First-principles data

hybrid DFT (HSE06) gives vaterite LuBO3 [No. 15] a calculated direct gap Eg^dir of 7.49 eV.

hybrid DFT (HSE06) predicts that CdBe2Te3 [No. 136] has a calculated direct gap Eg^dir of 2.71 eV.

hybrid DFT (HSE06) predicts that CsZnGaTe3 [C2/c] has a calculated direct gap Eg^dir of 2.10 eV.

r2SCANh predicts that ordered Hg0.25Cd0.5Zn0.25Sb [No. 4] has a calculated direct gap Eg^dir of 0.74 eV, a ρ of 7.22 g cm⁻³ and a ΔE vs. competing phases of 37 meV atom⁻¹.

r2SCAN+U gives Cu3Ta7O19 [No. 2] a calculated direct gap Eg^dir of 2.09 eV.

hybrid DFT (HSE06) predicts that orthorhombic CaGe2O5 has a calculated direct gap Eg^dir of 4.88 eV.

hybrid DFT (HSE06) gives CdGa4As2Se4 [C222] a calculated direct gap Eg^dir of 1.56 eV.

r2SCAN+rVV10 gives Mg2ZnAs2 [No. 43] a calculated direct gap Eg^dir of 0.43 eV.

hybrid DFT (HSE06) gives ordered Cd0.5Zn0.5O [No. 156] a calculated direct gap Eg^dir of 1.49 eV.

hybrid DFT (HSE06) gives FeAlN2 [No. 33] a calculated direct gap Eg^dir of 3.41 eV.

hybrid DFT (HSE06) predicts that Li3LaTi2Ta2O12 [Pn-3] has a calculated direct gap Eg^dir of 3.93 eV, a calculated band gap in the presence of spin-orbit coupling of 3.88 eV, a ρ of 6.26 g cm⁻³ and a ΔE vs. competing phases of 42 meV atom⁻¹.

hybrid DFT (HSE06) gives CdGaAsS [Pmn21] a calculated direct gap Eg^dir of 1.56 eV.